Calculated properties

MoSi2-type Hf2Cu [I4/mmm] / PBEsol + spin-orbit coupling / Tc with μ* = 0.10 0.00 K / Tc with μ* = 0.16 0.00 K
InSbSe3 [Pnma, No. 62] / r²SCAN+rVV10 and r²SCAN / Frohlich constant for electrons 1.06 / electron polaron stabilization energy 20 meV / m*_pol (electron) 0.45 m_0 / average longitudinal optical (LO) phonon energy 19 meV